DFT results

Task: estimate the SevenNet-l3i5+D3(BJ) (machine-learned potential) result for Pb substituting for Ag in MgAg2SnS4 (P-42m) (1 in 8).
Answer: energy of substitution -0.03 eV

Q: What does r2SCAN meta-GGA give for the AgCa₄CuN₂(110) surface (Amm2, no. 38) (7.1 Å thick layer)?
A: The electron work function is 3.41 eV.

Task: estimate the HSE06 hybrid DFT result for O substituting for F (O_F) (site 3 of 6) in a sheet of AgF₁₂Nb₂ (1 out of 24) (remark: doubtful).
Answer: electron work function 8.87 eV

Q: What does HSE06 hybrid DFT give for the Cu₂GaNiSc₄(11-20) surface (R-3m, no. 166) (4.5 Å thick layer)?
A: The calculated E_gap is 0.00 eV.

Task: estimate the SevenNet-0 (machine-learned potential) result for As substituting for Sb (As_Sb) in AlIn₃P₂Sb₂ (Cmm2, no. 35) (1 out of 8).
Answer: energy of substitution -0.43 eV

Task: estimate the HISS result for the IrO₄Sc(001) surface (P2₁/c, no. 14) (3.5 Å thick layer).
Answer: calculated smallest valence-to-conduction band gap at the same k-point 2.643 eV

Q: What does HSEsol give for the (101) surface of Ti4CoBi2 (I4/mcm) (8.7 Å film)?
A: The mean density of states in a window of roughly ±0.2 eV centred on EF is 0.532 states/eV per atom.

Task: estimate the HSE12s result for CoFe₈PdPt₆ (P-1, no. 2).
Answer: calculated E_gap 0.00 eV